First-principles data

diamond (carbon), O–vacancy complex (O(C)–v(C)), spin-1/2 center with charge +1, near-Cs symmetry by r2SCAN on HSE06 geometries (remark: may be spin-contaminated) → total spin population on the C atoms 0.99 electrons, total spin population on the O atoms 0.01 electrons
4H-SiC in P63mc, Ga on Si's site next to Mg on Si's site, 4H polytype, charge -1, spin 1, on the hexagonal site of Si and the quasi-cubic site of Si, about C1 symmetry by DFT-HSE06 (remark: the ground state is unsure) → total spin population on the C atoms 1.83 electrons, total spin population on the Ga atoms 0.00 electrons, total spin population on the Mg atoms 0.11 electrons, total spin population on the Si atoms 0.06 electrons